crystal  symmetry  case  theory  remark  result
Ga8P5As3  R3m  neutral vacant P site (site 2 of 5), 48-atom cell, from the pure elements  r²SCAN+D3(BJ)  -  formation energy 3.99 eV
TaNbSn4  I4/mcm  neutral Sn vacancy, 24-atom cell  DFT-HSE06  -  average DOS within approximately ±0.4 eV of the Fermi level 0.438 states/eV per atom
monoclinic Nb6C5  C2/m  vanadium atom occupying a Nb lattice site (site 1 of 2), 1 in 18  r²SCAN+SOC  doubtful: it includes the strain energy of another functional's geometry  ΔE_sub 0.51 eV
Li2WF6  P-31m  neutral W on the Li site, 27-atom cell, from the pure elements  SCAN+rVV10  doubtful: it includes the strain energy of another functional's geometry  formation energy 9.50 eV
V4Al5  I4/mmm  W atom occupying a vanadium lattice site, 1 in 12  BEEF-vdW  doubtful: it includes the strain energy of another functional's geometry  ΔE_sub 0.46 eV
Cu2CdSnS3Se  Cm  Al atom occupying a Sn lattice site, 1 in 4  DFT (LDA)  doubtful: it includes the strain energy of another functional's geometry  ΔE_sub -1.45 eV
Ca2Cu3O5  Cmmm  (100) face, 5.8 Å film  WC  -  calculated band-gap energy 0.00 eV
Ga2AlB2As5  R3m  Sn atom occupying a Ga lattice site (site 2 of 2), 1 in 6  PET-OMat-S (machine-learned potential)  -  ΔE_sub 1.20 eV